formula	symmetry	system	method	remark	result
Ti$_3$Cu$_2$Al$_4$	C2/m	-	DFT-PBEsol	without LO-TO splitting	highest-frequency Γ mode without LO–TO splitting 422 1/cm
alpha-dicobalt silicide	-	-	hybrid DFT (HSE06)	-	DOS within ~0.4 eV of E$_F$ 0.322 states/eV per atom; spin polarization ratio near the Fermi energy -27.00 %; largest local spin magnetic moment μ$_{spin}$ 1.406 μB
RhTaO$_4$	P2/c	(001) face, d$_{slab}$ = 5.1 Å	HSE12s	-	calculated minimum vertical band gap 2.809 eV
Ag$_2$Cu	P3m1	Zn substituting for Ag (ZnAg) (site 3 of 6), 1-in-24 replacement	DFT (r2SCAN)	-	DOS within ~0.4 eV of E$_F$ 0.261 states/eV per atom